formula	symmetry	system	theory	result
tetragonal Mn3Pd	P-4m2	-	DFT-r2SCAN	V/N 14.8 Å3/atom
monoclinic lanthanum orthotantalate	P21/c	Cu in an interstitial position	the study of a defect (r²SCAN, against HSE06's band edges)	E_form (mid-gap Fermi level, growth conditions favoring the defect) 1.47 eV; interstitial formation energy at mid-gap (elemental reference) 1.47 eV
cubic YAuPb	F-43m	-	DFT-r2SCAN	magnetic moment 0.00 Bohr magnetons per atom
orthorhombic Cs2PtAs2(1 0 0) surface	Cmcm	-	HSE06, as a correction to r²SCAN	IP (HSE06) 2.82 eV; EA (HSE06) 1.26 eV
orthorhombic PuReB2	Pnma	-	DFT-r2SCAN	largest local moment 4.22 μB; magnetization 0.00 T; absolute spin polarisation at the Fermi level 0.00 %; E(lowest non-FM order) − E(FM) -27 meV per magnetic atom
monoclinic AgSbTe	C2/m	-	rev-vdW-DF2	magnetic moment 0.00 Bohr magnetons per atom
cubic ordered Ga0.25Al0.75Sb	P-43m	-	DFT-HSE06	calculated minimum direct band gap 1.34 eV; calculated E_g (with SOC) 0.90 eV
rhombohedral Cu3ScSe3	R-3	-	DFT-r2SCAN	lowest antisite pair formation energy 1.32 eV
orthorhombic ZnGaON	Pmc21	-	the study of doping limits (r²SCAN, against HSE06's band edges)	Fermi-level limit for hole doping, measured upward from the top of the valence band 2.06 eV; n-type Fermi-level limit below E_C -0.32 eV
trigonal Ru2B	P-3m1	-	DFT-r2SCAN	magnetic moment 0.00 Bohr magnetons per atom
monoclinic NaLiGa2Si4O12	C2	-	G₀W₀@r²SCAN	calculated G0W0 band gap 8.03 eV
triclinic C6H18B10O2	P-1	-	r²SCAN+rVV10	density 1.26 g/cc; signed distance to the hull of all other phases (positive above) 174 meV/atom; energy of cohesion 4.63 eV per atom
Fe31Pd32P	I4/mmm	-	DFT-r2SCAN	calculated bandgap energy 0.00 eV
orthorhombic MnRh5	Cmmm	-	DFT-r2SCAN	E_f -0.14 eV per atom
tetragonal Fe5Pd7	P4/mmm	elements: metals	DFT-r2SCAN	lowest antisite pair formation energy 0.17 eV
orthorhombic NbRhP	Pnma	-	r²SCAN+rVV10	density 8.91 g/cc; signed distance to the hull of all other phases (positive above) -68 meV/atom; energy of cohesion 6.37 eV per atom; electronic DOS g(E_F) 0.59 per eV per atom